DFT results

Q: What does DFT-HSE06 give for As_S in Nb2S9 in P-1, no. 2 (2i position, fractional coordinates 0.01, 0.58, 0.79) (remark: further charges may be stable)?
A: The transition level above valence band (0/-1) is 0.81 eV and the transition level below conduction band (0/-1) is 1.23 eV.

Task: estimate the r²SCAN+rVV10 with HSE06 band edges result for V_Cu in Cu2HgSnTe2Se2 in C2, no. 5.
Answer: transition level above valence band (0/-1) 0.04 eV and transition level below conduction band (0/-1) 0.33 eV